Q: What does r2SCAN meta-GGA give for CaSiTeO6 (space group P312) (at 600 K)?
A: The frequency below which heat is carried in 100 nm grains (50%) is 110 cm-1 and the frequency below which heat is carried in 100 nm grains (90%) is 270 cm-1.